LAK on r²SCAN+rVV10 geometries gives Br_S-doped HfS2 (P-3m1) at 5.56% site fraction, 1.7×10²¹ Br/cm³ (layered bulk crystal, periodic neutral dopants, pristine r2SCAN+rVV10 cell, no SOC) (remark: not checked against measurements) a Fermi level position above the conduction band edge of the undoped host in the rigid-band approximation (RBA) at the same electron count of 0.179 eV and a DOS(E_F) of the pristine host under equivalent rigid-band electron doping of 1.6e+22 per eV per cm³. rev-vdW-DF2 predicts that the breakup of surface-bound CH3CH2CH2CH2 into an adsorbed CH3CH2CH2CH fragment and one hydrogen adatom on the scandium/silicon-terminated (010) face of ScSi (c the shortest axis, b the longest) (remark: this method missed its lab check) has a forward barrier E_a,fwd, referenced to the adsorbed reactant of 1.68 eV. r²SCAN+rVV10 gives Fe_2/SiO2(101) (α-cristobalite, 2.4 OSiMe3 nm⁻², 2.4 OH nm⁻²) (energetically best arrangement flat on the substrate) (remark: may include a change of the surface itself; an atom lies within the surface; the flat form isn't level) a min. d(Fe–Fe), intracluster of 2.12 Å, a distance to the nearest surface O atom of 2.22 Å, a sum of the Bader charges of the cluster atoms of 0.27 e, a Σm_Hirshfeld over the cluster atoms (spin only) of 6.0 μB and a cluster adhesion energy referenced to the unrelaxed gas-phase cluster in its supported shape (positive means bound) of 1.10 eV. harmonic transition-state theory on r²SCAN+rVV10//rev-vdW-DF2 predicts that dissociation of adsorbed cyclo[CH2CH2CH2CH2CH2] into cyclo[CH2CH2CH2CH2CH]* and H* on Pt(111) (remark: the same calculation in rev-vdW-DF2 missed its lab check on barriers) has a 200 °C forward rate constant, log10(k/s⁻¹) of 7.6, a 300 °C forward rate constant, log10(k/s⁻¹) of 8.6, a 400 °C forward rate constant, log10(k/s⁻¹) of 9.2, a log10 of the reverse rate coefficient in s⁻¹ per surface site at 300 °C, for unit coverages of the reacting species of 5.2 and a common logarithm of the reaction probability per molecule striking the surface from the gas at 300 °C of -0.6. DFT-r2SCAN predicts that Ca at the La position paired with Mg at the Al position in rhombohedral perovskite lanthanum aluminum oxide (in the q = 0 charge state) (remark: such values missed their lab check, which had only other elements) has an Al 2p E_B(defective) − E_B(pristine) in the initial-state picture for an atom 4.0 Å from the defect centre of -0.04 eV. rev-vdW-DF2 predicts that the band of the antisymmetric Si-O stretch of O bonded to Ga and Si (mixed with the Ga-O stretch of O bonded to Ga and Si; one mode per cell) at the reacting site after the step O-H* + O-SiH3* → (O)2SiH2* + H2 (earlier: SiH3(NiPr2) binds at O-H and loses NiPr2 as HNiPr2) on amorphous InGaZnO4 with 6.9 OH per nm² (1.2 nm² cell) (remark: such values missed their lab check in r2SCAN+rVV10; one small patch, and a learned potential made the glass; the product may have lower forms) has a harmonic wavenumber of 939 cm⁻¹. G0W0@ωB97X-D3(BJ)//ωB97X-D3(BJ) predicts that gaseous Y(MeCp)2 (name: bis(methylcyclopentadienyl)yttrium) (remark: not checked against measurements) has an ionization energy of occupied level 1, counted from the highest, degenerate levels grouped of 4.8 eV, an ionization energy of occupied level 2, counted from the highest, degenerate levels grouped of 8.3 eV, an ionization energy of occupied level 3, counted from the highest, degenerate levels grouped of 8.5 eV, an ionization energy of occupied level 4, counted from the highest, degenerate levels grouped of 8.8 eV, an ionization energy of occupied level 5, counted from the highest, degenerate levels grouped of 12.3 eV and an ionization energy of occupied level 6, counted from the highest, degenerate levels grouped of 12.4 eV. r²SCAN on HSE06 geometries gives substitutional Be paired with interstitial C in carbon [#227] (charge -1, spin 1/2, about C1 symmetry, nucleus: C with 2 C at 1.25 to 1.34 Å and 1 Be at 1.59 Å, part of the defect and with the most spin) (remark: this charge is never the stable one; in a test radical the isotropic part was over 25% off the all-electron value) an isotropic ¹³C hyperfine coupling constant of 189 MHz and a ¹³C anisotropic hyperfine parameter b (A∥ = a + 2b) of 74.3 MHz.